Calculated properties

Compound	Space group	System	Theory	Remark	max. atomic spin moment ms [μ_B]
monoclinic InAl2N3	Cm, no. 8	neutral missing Al atom (site 2 of 4), simulation box of 36 atoms	DFT (PBE)	doubtful	0.439
tetragonal WV2MoO10	P-4, no. 81	-	vdW-DF-C09	-	0.861
Sc4AlN5	C2/m	neutral Sc vacancy (site 1 of 2), 30-atom cell	TPSS	-	0.187
Mg2VBr6	P-31m	-	DFT (PBE)	-	2.515
monoclinic CuNi2I6	C2/m, no. 12	-	HSEsol	not the ground state	1.478
CdMnCl4	-	2D sheet	DFT (PBE)	-	4.337
cubic Ba2SbVO6	Fm-3m, no. 225	-	DFT (r2SCAN)	-	1.866
monoclinic AgP2VSe6	C2, no. 5	-	DFT-LDA	-	2.304